At the r2SCAN+rVV10 level, Tl2CuF4 (thallium copper fluoride) (space group P21/c) shows a volume per atom of 17 Å3/atom.
According to PBEsol+DMFT at 600 K with U = 7.5 eV, La2MnAlO6 (lanthanum manganese aluminum oxide) (space group P21/c) (u: 7.5, double counting: following, kelvin: 600) has a percentage of magnetic-ion-derived states at the poorer edge of the DMFT gap E_g, reported as 0 if E_g is zero or set by a wide band of 68 %.
At the HSE level, BaThO3 (barium thorate) (space group I4/mcm) shows a calculated energy gap of 5.1 eV.
At the r²SCAN level, RbNa2Cd3As3 (rubidium sodium cadmium arsenide) (space group P63/mcm) shows an E_f of -0.4 eV per atom.
According to r2SCANh, NaSrTaS4 (sodium strontium tantalum sulfide) (space group I-4) has a calculated smallest direct gap of 2.79 eV and a ρ_calc of 3.73 g/cm^3.
At the r2SCAN linear response level, Fe3Ni4As4 (iron nickel arsenide) (space group I-42m) (transition: Curie) shows a mean-field Curie temperature from linear-response theory of 848 K, a Weiss temperature from linear-response exchange parameters of 848 K, a magnon bandwidth from linear-response theory of 154 meV and a linear-response spin-wave stiffness constant of 344 meV Å².
According to r2SCAN+U, Sr2Co2O5 (strontium cobalt oxide) (space group Ima2) has an E_f of -2.1 eV per atom.
At the r²SCAN level, CsNa3Se2 (cesium sodium selenide) (space group R-3m) shows a volume per atom of 32 Å3/atom.
According to r2SCANh, Li3Mg2TaO6 (lithium magnesium tantalum oxide) (space group Fddd) has a calculated smallest direct gap of 5.86 eV, a calculated fundamental gap including spin–orbit effects of 5.82 eV, a ρ_calc of 5.14 g/cm^3 and an energy relative to competing phases of 8 meV/atom.
At the r²SCAN level, K2BaMo2O8 (potassium barium molybdenum oxide) (space group R-3m) shows an E_f of -2.5 eV per atom.
According to r²SCAN, the Fe-Co-Ga compound FeCo2Ga5 (space group P42/m) has an E_f of -0.1 eV per atom.
According to GGA-PBE, Sc2RuB6 (scandium ruthenium boride) (space group Cmmm) has a ρ_calc of 4.92 g/cm^3, an energy relative to competing phases of 4 meV/atom, an E_coh per atom of 6.58 eV per atom and a DOS at E_F of 0.12 per eV per atom.
According to r²SCAN, TiCrH4 (titanium chromium hydride) (space group P4/mmm) (spin-paired calculation) has an E_f of -0.2 eV per atom.
At the r2SCAN+U level, monoclinic bismuth chromite shows a ρ_calc of 8.62 g/cm^3 and an energy relative to competing phases of 20 meV/atom. Measurements on it find a density of 8.715 g/cm³ (perovskite, from unit-cell volume).
According to r²SCAN, Sr2MnCrO6 (strontium manganese chromium oxide) (space group P-1) has a calculated energy gap of 0.5 eV.
At the TASK level, calcite-type scandium borate shows a calculated smallest vertical gap minus fundamental gap at the TASK level of 0.00 eV.
According to r²SCAN, Rb2LaNb2O7 (rubidium lanthanum niobium oxide) (space group Cmcm) has a volume per atom of 15 Å3/atom.
At the r²SCAN level, LuTc2 Laves phase shows an E_f of -0.3 eV per atom.
At the r2SCAN+D4 level, Ag2HgS2 (space group C2/m) shows an E_f of -0.2 eV per atom.
At the r2SCAN+U level, Ca2FeTaO6 (calcium iron tantalum oxide) (space group Fm-3m) shows a volume per atom of 12 Å3/atom.
According to r2SCAN+U, MnF4 (manganese tetrafluoride) (space group P-1) has a ρ_calc of 3.75 g/cm^3 and an energy relative to competing phases of 47 meV/atom.
According to r2SCAN+rVV10, GeSbI2 (space group P3m1) has a ρ_calc of 5.29 g/cm^3, an energy relative to competing phases of 35 meV/atom and an E_coh per atom of 2.65 eV per atom.
According to r2SCAN+D3, rhombohedral Sb2Te3 (space group R-3m) has an E_f of -0.1 eV per atom. Measurements on Sb2Te3 (R-3m) find a formation enthalpy of -0.117 eV/atom (rhombohedral, 298 K).
According to r²SCAN, RbCuF4 (rubidium copper fluoride) (space group Pmmn) has an E_f of -2.2 eV per atom.